First-principles data

Cu₄Ni₃ (space group I4/mmm), neutral point defect V_Ni (next to 4 Cu and 8 Ni), cell size N_atoms = 35; DFT-PBEsol; density of states within about 0.4 eV of the Fermi level: 0.980 states/eV per atom; largest spin moment on one atom: 0.429 μB
Cu₃Ni₃Pd₄Rh₂ (space group I4/mmm); DFT-PBEsol (remark: doubtful); density of states within about 0.4 eV of the Fermi level: 1.219 states/eV per atom; spin polarisation near the Fermi level: -20.04 %; energy of mixing from RhNi3Pd2 and RhCu3Pd2 in the P4/mmm structure: -1.172 meV/atom
AgPt₄ (space group C2/m); TM; density of states within about 0.4 eV of the Fermi level: 1.174 states/eV per atom
Hf3ZrBi2P2 (space group P3m1), Sb substituting for Bi (next to 6 Hf), 25% Sb; MGGAC; density of states within about 0.4 eV of the Fermi level: 0.289 states/eV per atom